DFT results

orthorhombic Ge3Al5 in Cmmm, No. 65 | HSE06 (remark: doubtful: it relaxed to a cell whose proportions differ from the given one's by over 8%) | density of states within about 0.2 eV of the Fermi level 0.329 states/eV per atom
W2IrRu in P4/mmm | LDA | density of states within about 0.2 eV of the Fermi level 0.752 states/eV per atom | mean Fermi velocity 5.687 10⁵ m/s
Mg2Li in C2/c | PBEsol | density of states within about 0.2 eV of the Fermi level 0.440 states/eV per atom | Drude plasma energy (mean over directions) 6.427 eV | resistivity times mean free path, ρλ (mean over directions) 11.10 10⁻¹⁶ Ω m²
monoclinic Au3Ag2 in C2/m, No. 12, under biaxial strain of +2.4% in the (001) plane | PBEsol | density of states within about 0.2 eV of the Fermi level 0.261 states/eV per atom | mean in-plane stress, positive in tension 2.546 GPa
tetragonal Y2LiSb4 in P-4m2, No. 115 | optPBE-vdW | density of states within about 0.2 eV of the Fermi level 0.396 states/eV per atom
monoclinic MgPbHgSnTe4 in P2/m, No. 10 | PBEsol | density of states within about 0.2 eV of the Fermi level 0.243 states/eV per atom | shear modulus (Hill average) 17.76 GPa | Young's modulus (Hill average) 47.56 GPa | Poisson's ratio (Hill average) 0.339 | longitudinal speed of sound in a polycrystal 3.120 km/s | transverse speed of sound in a polycrystal 1.540 km/s
SrCa3Cu2 in P4mm | OFR2 | density of states within about 0.2 eV of the Fermi level 0.915 states/eV per atom
cubic SrAg5 in F-43m, No. 216, P = 2 GPa | OFR2 (remark: doubtful) | density of states within about 0.2 eV of the Fermi level 0.503 states/eV per atom
MnNiIrSn in Pmmm | PBEsol+SOC | density of states within about 0.2 eV of the Fermi level 0.530 states/eV per atom | largest spin moment on one atom 3.428 μB | largest orbital moment on one atom, in size 0.055 μB
MnFe3 in Pm-3m | LDA | density of states within about 0.2 eV of the Fermi level 2.466 states/eV per atom | mean Fermi velocity 1.843 10⁵ m/s | spin polarisation near the Fermi level 3.24 % | largest spin moment on one atom 2.113 μB
orthorhombic Mg2Si3 in Pnnm, No. 58 | rMS-RPBEl (remark: doubtful) | density of states within about 0.2 eV of the Fermi level 0.459 states/eV per atom
tetragonal Cu4BP in P4/mmm, No. 123 | PBEsol | density of states within about 0.2 eV of the Fermi level 0.404 states/eV per atom | shear modulus (Hill average) 63.53 GPa | Young's modulus (Hill average) 168.2 GPa | elastic constant C11 232.9 GPa | elastic constant C12 118.9 GPa | elastic constant C13 125.5 GPa
trigonal CaYAg2Ge2 in P-3m1, No. 164 | HSEsol | density of states within about 0.2 eV of the Fermi level 0.390 states/eV per atom | shear modulus (Hill average) 43.25 GPa | Young's modulus (Hill average) 106.9 GPa | elastic constant C11 162.2 GPa | elastic constant C12 49.09 GPa | elastic constant C13 37.90 GPa
monoclinic ordered In0.25Ga0.5Al0.25As in C2/m, No. 12 | r2SCAN | density of states within about 0.2 eV of the Fermi level 0.349 states/eV per atom
orthorhombic BaCa2Zn2 in Cmmm, No. 65 | LDA | density of states within about 0.2 eV of the Fermi level 0.979 states/eV per atom
rhombohedral ordered Sn0.25Ge0.75 in R-3m, No. 166, +3% axial strain in the [11-20] direction | HSE12 | density of states within about 0.2 eV of the Fermi level 0.022 states/eV per atom | energy relative to the unstrained cell 7.587 meV/atom | uniaxial stress, positive in tension 3.102 GPa